When phosphorus out-diffusion at the Si-terminated C49-TiSi2(021) surface (axes a < c < b, 1.2 P atoms/nm², from its most stable site up to 2.37 Å deep to that on the surface) is calculated with rev-vdW-DF2 (remark: not checked against measurements; the real surface would probably be partly covered by its own adatoms; a host atom moved far off its site; metastable, as a structure with a displaced host atom lies over 1 eV lower; the saddle leads to a state with a displaced host atom; not the effective barrier, as the route passes a lower minimum that would trap the atom), the energy of the saddle point relative to the starting site, without zero-point energy is 0.02 eV.
When the C-Sc pair (C_O–Sc_Hf) in m-HfO2 (charge +2, spin 1/2, on the O site with 3 Hf at a mean 2.08 Å, about C1 symmetry, nucleus: Sc with 6 O at 2.04 to 2.24 Å and 1 C at 2.65 Å, part of the defect, 2.65 Å from the atom with the most spin) is calculated with r²SCAN on HSE06 geometries (remark: transition-metal guests' couplings missed their lab check), the Fermi contact hyperfine coupling of ⁴⁵Sc is -3.81 MHz and the axial anisotropic part b of the scandium-45 hyperfine tensor (A∥ = a + 2b) is -0.68 MHz.
We ran DD-r²SCAN on the C-C pair (C_N–C_Si) in beta-Si3N4 (most stable geometry for each charge state) (remark: the supercell may bias an open shell's anisotropy; not checked against measurements) and found that its dE_f/dε for biaxial strain in the (001) plane, tension positive, q = 0 is 116 meV/%, its rate of change of the formation energy with uniaxial-stress tensile strain along [100], q = 0, lowest value over orientations is 11 meV/% and its strain derivative of the defect formation energy for uniaxial stress along [100] (tensile strain positive), charge state 0, maximum over defect orientations is 52 meV/%.
When an O atom (bonded to 2 In and 1 Ga; 3.83 Å from the defect) at an O vacancy with one H 2.1 Å away (charge -1; as H on metal; the missing O was bonded to 1 In and 2 Ga; the metals nearest to the vacant site are Ga at 1.6 Å, Ga at 1.6 Å, In at 2.3 Å, Ga at 3.5 Å and Ga at 3.8 Å) in amorphous 2:3:1 indium-gallium-zinc oxide is calculated with DFT-r2SCAN (remark: not checked against measurements; a learned potential made the glass; metals trap two of the electrons, and in HSE06 such forms are almost never as stable as charge +1; without the cell's charged background, about 0.2 eV higher per unit of positive charge; with the core hole its sign may differ), the O 1s XPS binding energy shift (initial-state approximation) referenced to the mean of all O sites in the defect-free film is -0.01 eV and the initial-state O 1s core-level shift (CLS) from the same atom's binding energy in the pristine structure is -0.10 eV.
When the reaction W-O + HCl → W-Cl + H-O of one molecule with one W-O bond in amorphous WO3 (at one 1.7 Å bond picked for a low transition state, with the attacked W bonded to 5 O, and the leaving O to 1 W, with the molecule beside it, before it reacts) is calculated with r²SCAN+rVV10 (remark: a learned potential made the glass; its cells are open ones, with large voids), the partial charge of the attacked tungsten from Bader analysis is 2.98 e, the AIM charge on the departing oxygen atom is -0.80 e, the Bader charge on the Cl atom of the molecule is -0.25 e and the partial charge (Bader) on the transferred H is 0.31 e.
When the pre-reaction complex of the gas-phase oxidative addition Mo(CH2CHCHCH2)2 + HCl → MoH(CH2CHCHCH2)2Cl (S = 1) is calculated with ωB97M-V//ωB97X-D3(BJ) (remark: not checked against measurements), the ΔH(298 K) relative to separated reactants is -11.3 kJ mol⁻¹.
We ran transition-state theory on r²SCAN+rVV10 on one Cl atom on free-standing monolayer h-BN with a four-atom hole (one B and its three neighbours) (remark: not checked against measurements; bonds of the sheet break open; only between two bound sites, not for getting free; leaving the opening costs more; rough, by a factor of ten or more; no tunnelling) and found that its base-10 logarithm of the through-sheet barrier-crossing rate in s⁻¹ (from the landing position, 25 °C) is -3.2, its log10 A in s⁻¹, penetration from the landing site, 25 °C is 11.8, its base-10 logarithm of the through-sheet barrier-crossing rate in s⁻¹ (from the landing position, 400 °C) is 5.2 and its log10 A in s⁻¹, penetration from the landing site, 400 °C is 11.9.
We ran DFT-HSE06 on Mo in an interstitial position (Mo_i) in ordered GeSe0.25S0.75 in P-1, no. 2 (ordered compound, μ_i set to the pure elements) (remark: a lower state may be missing; a hybrid suits this metal reservoir poorly; not checked against measurements) and found that its defect formation energy at the valence band maximum (q = -2) is 4.76 eV and its defect formation energy at the valence band maximum (q = -4) is 7.78 eV.
We ran B3LYP-D4/C-PCM on the aqueous cleavage of the Si-Ge bond of SiH-Ge at a corner of a ten-atom cage cut from silicon and capped with H, as on a (111) face, with Si elsewhere (a cluster model of SiGe) by HF (3 additional explicit H₂O, etchant at 1 mol L⁻¹, associative reaction path) (remark: this method missed its lab check; rough, as its top isn't a saddle; ωB97M-V's barriers for Ge and SiGe are far above those from measured etch rates) and found that its Gibbs free energy increase at 25 °C between the two points that define the ωB97M-V barrier is 133.4 kJ mol⁻¹.
When the ligand transfer F* + CH3COCl → Cl* + CH3COF, which hands Cl to a top Ga atom (originally bonded to 3 F and 2 O) on fluorinated beta-Ga2O3(010), 11.6 F/nm² (1.37 nm^2 surface supercell) is calculated with r²SCAN+rVV10 (remark: the saddle covers only part of the step; the surface is metastable, as it has a lower form), the QTAIM charge of the reacting Ga atom in the transition state is 2.03 e, the QTAIM charge of the reacting F atom in the transition state is -0.71 e, the QTAIM charge of the reacting C atom in the transition state is 1.31 e and the QTAIM charge of the reacting Cl atom in the transition state is -0.54 e.
When the recoil ejection of Si from the surface of bare Si(111), with adatoms and rest atoms (2×2) (outward kick perpendicular to the surface on the top-layer Si that is the highest atom, 4 Si-Si surface bonds, 1.54 nm² supercell at 0 K) is calculated with r²SCAN+rVV10 on r²SCAN geometries (remark: the same calculation in r2SCAN missed its lab check on differences between elements' cohesive energies), the energy to remove a neutral Si atom to infinity without relaxation is 6.14 eV.
When the band of the bend of OH bonded to Hf (mixed with the motion of the slab's own bonds; torsion of OH bonded to Si; one mode per cell) at the reacting site before the step Hf-O-H* + ZnEt2 → Hf-O-ZnEt* + C2H6 (earlier: HfCl4 binds at O-H and loses Cl as HCl, then H2O replaces the grafted group's Cl with OH, releasing HCl (three times)) on (101) surface of α-cristobalite SiO2 with 4.9 Q³ silanols/nm² (supercell cross-section 1.6 nm²) is calculated with DFT-PBEsol (remark: not checked against measurements; less sure, as it couples to atoms that were held; rough, from few k-points), the in-plane IR intensity per cell (x + y) is 210 km/mol.
When an O atom (bonded to 3 In and 1 Ga at 1.87 to 2.33 Å) in amorphous 4:1:1 indium-gallium-zinc oxide (defect-free quenched configuration #6) is calculated with LAK on r²SCAN geometries (remark: such values missed their lab check; a learned potential made the glass), the oxygen-17 quadrupolar coupling C_Q is 2.62 MHz.
When an O atom (bonded to 2 In and 1 Ga; 2.53 Å from the defect) at interstitial H (charge -1; as a hydroxyl; nearest metals Ga at 2.4 Å, In at 2.7 Å, In at 2.8 Å, Ga at 2.8 Å and In at 3.0 Å) in amorphous indium-gallium oxide (2:1 In:Ga) is calculated with HSE06 on r²SCAN geometries (remark: such values missed their lab check; a learned potential made the glass; it may ionize in a larger cell; metals trap two of the electrons, and in HSE06 such forms are almost never as stable as charge +1), the oxygen-17 quadrupolar coupling C_Q is 6.17 MHz.
When BaF(H2O)7+ = BaF(OH)(H2O)4 + 2 H2O + H+ (aqueous) is calculated with ωB97M-V/SMD//B3LYP-D4 with 12 explicit outer waters (remark: this method missed its lab check; the method's mean absolute error on like measurements is 1.6 log units), the acidity constant pK_a at 25 °C is 17.3 and the standard Gibbs free energy of reaction at 25 °C is 98.6 kJ mol⁻¹.
When Ta-site Y in amorphous TaC (site-averaged) is calculated with RPBE on r²SCAN geometries (remark: not checked against measurements; a learned potential made the glass), the substitutional formation energy referenced to bulk Y and bulk Ta is 0.05 eV.
When oxygen interstitial near the heterointerface of an amorphous Al2O3 film on amorphous In3GaZn2O8 (7.3 Å into the amorphous In3GaZn2O8 layer from interface #2, charge-+2 geometry bonded to 1 In + 1 O + 1 Zn, charge--2 geometry bonded to 2 In + 2 Zn) is calculated with DFT-HSE06 (remark: one site in one model; this method missed its lab check), the isotropic HFCC (17O) of the atom with the largest spin population, charge state -1 is -55.9 MHz.
When a bilayer of GaSe-type GaInSe2 (Se-Ga-In-Se from the bottom) midway between AbbA BaaB and AbbA CbbC stacking (stacking written from the bottom layer up, anion sites capitalized) is calculated with optB86b-vdW (remark: not checked against measurements; sensitive to the choice of valence shells), the total energy relative to AbbA BaaB stacking is 14.31 meV per unit cell and the interlayer distance between facing atomic planes is 3.241 Å.
We ran DFT-r2SCAN on an O atom (bonded to 4 In; 3.72 Å from the defect) at an O vacancy (charge 0; the missing O was bonded to 3 In and 1 Zn; nearest metals In at 2.0 Å, In at 2.2 Å, In at 2.5 Å, Zn at 3.3 Å and In at 3.5 Å) in amorphous indium-zinc oxide (5:1 In:Zn) (remark: not checked against measurements; a learned potential made the glass; it may ionize in a larger cell; with the core hole its sign may differ) and found that its O 1s XPS binding energy shift (initial-state approximation) referenced to the mean of all O sites in the defect-free film is 0.04 eV and its initial-state O 1s core-level shift (CLS) from the same atom's binding energy in the pristine structure is 0.07 eV.
We ran DFT-PBEsol on a single Ta adatom at a square-microfacet (A-type) step on the Pd(111) surface (remark: the same calculation in r2SCAN+rVV10 missed its lab check on metal adatoms; the adatom is metastable, as it's lower once it enters or rearranges the surface) and found that its E_ad at the lower side of the step edge (isolated-atom reference, negative = stable) is -9.820 eV.
We ran DFT-r2SCAN on the B-B pair (B_Al–B_Al) in AlN (charge +1, C1 symmetry, atom: the defect's B with the shorter distance to its nearest N, with 3 N as neighbours) and found that its Einstein frequency along the stiffest axis (all other atoms fixed) is 822 cm-1, its second-highest vibrational wavenumber from the single-atom partial Hessian (all other atoms frozen) is 816 cm-1 and its single-atom vibrational frequency in the softest direction with all other atoms frozen is 660 cm-1.
We ran HSE06 on r²SCAN geometries on an O atom (bonded to 2 In and 2 Zn; 3.10 Å from the defect) at interstitial H (charge -1; as H on metal; nearest metals In at 1.8 Å, In at 1.9 Å, In at 2.7 Å, In at 3.0 Å and Zn at 3.2 Å) in amorphous 3:2:1 indium-gallium-zinc oxide (remark: such values missed their lab check; a learned potential made the glass; usually not the lowest form at this charge) and found that its oxygen-17 quadrupolar coupling C_Q is 2.93 MHz.
We ran rev-vdW-DF2 on the dissociation of adsorbed 1,3-cyclohexadiene into adsorbed cyclo[CH2CHCHCHCHCH] and adsorbed H on Ir(100) (chd: 1,3-cyclohexadiene) (remark: this method missed its lab check) and found that its E_TS − E_IS, with the adsorbed reactant as initial state is 0.12 eV and its transition-state energy referenced to the vapour-phase reactant is -2.86 eV.
When Al(N(CH3)2)2(Me-amd) adsorbed on Al/Cu-terminated η2-CuAl(001) (axes b < c < a) (Me-amd: N,N'-dimethylacetamidinate) is calculated with RPBE//rev-vdW-DF2 (remark: the same calculation in rev-vdW-DF2 missed its lab check), the adsorption energy (negative values indicate binding) is -0.88 eV and the E_form using solid Al and CH4, NH3 and H2 gases as references is 7.84 eV.